[r²SCAN+rVV10] BaZrH2Cl8 [P-1, no. 2]: nearest neighbours (H–Cl) = 1.34 Å, nearest neighbours (Zr–Cl) = 2.45 Å, nearest neighbours (Ba–Cl) = 3.03 Å
[r2SCAN] Ru2HfIn [Fm-3m]: nearest neighbours (Ru–Hf) = 2.78 Å, nearest neighbours (Ru–In) = 2.78 Å
[r2SCAN] Co4Ir3 [Immm, no. 71]: nearest neighbours (Co–Ir) = 2.56 Å
[r2SCAN] BaZn2Sn2 [I4/mmm]: nearest neighbours (Zn–Zn) = 2.49 Å, nearest neighbours (Zn–Sn) = 2.87 Å, nearest neighbours (Ba–Zn) = 3.54 Å
[r2SCAN] YUS3 [Pnma, no. 62]: nearest neighbours (Y–S) = 2.74 Å, nearest neighbours (U–S) = 2.79 Å
[r²SCAN+rVV10] C14H12O8S4 [P-1, no. 2]: nearest neighbours (C–H) = 1.09 Å, nearest neighbours (C–O) = 1.21 Å, nearest neighbours (C–C) = 1.35 Å, nearest neighbours (C–S) = 1.74 Å
[r2SCAN] BaMg6 [Pnma, no. 62]: nearest neighbours (Mg–Mg) = 2.96 Å, nearest neighbours (Ba–Mg) = 3.53 Å
[r²SCAN+rVV10] Sn2AsSe [R-3m, no. 166]: nearest neighbours (Sn–As) = 2.86 Å, nearest neighbours (Sn–Se) = 2.97 Å